DFT results

We ran MACE-MPA-0+D3(BJ) (machine-learned potential) on Ge replacing Si (Ge_{Si}) in strontium disilicide (P4132, cubic) (1/16 substitution) and found that its substitution energy is -0.01 eV. We ran DFT (r2SCAN) on ThAu2Al2 (P4/nmm, tetragonal) and found that its N(E) within ~0.4 eV of E_F is 0.377 states/eV per atom. When a two-dimensional crystal of Mo4ReS10 (Cm, monoclinic) (1L nanosheet) is calculated with PBE+D3(BJ), the heat of formation is -0.79 eV per atom. We ran MACE-MPA-0 (machine-learned potential) on ZrTiSi4 (F222) and found that its volume is 15.3 Å3/atom. We ran DFT (PBEsol) on the neutral Si vacancy (V_{Si}) (site 6 of 7) in GeSi7 (R3m, rhombohedral) (32-atom supercell, Ge-rich conditions) and found that its energy of formation is 3.18 eV. When the (110) surface of VMn (Pm-3m) (8.1 Å film) is calculated with DFT (PBE) (remark: doubtful), the average nearest-neighbour interatomic distance is 2.431 angstrom, the vertical distance between the film's topmost and bottommost nuclei is 6.101 angstrom and the minimum interatomic distance is 2.374 angstrom. We ran DFT-LDA on PdNiGeSi (P21/m, monoclinic) and found that its N(E) within ~0.2 eV of E_F is 0.363 states/eV per atom. When WMo2 (P-3m1) is calculated with DFT-LDA, the N(E) within ~0.2 eV of E_F is 0.560 states/eV per atom and the average Fermi velocity is 7.752 10⁵ m/s.